Ti2Mn2BeSi in C2/m | DFT-r2SCAN | net magnetization 0.45 μB/atom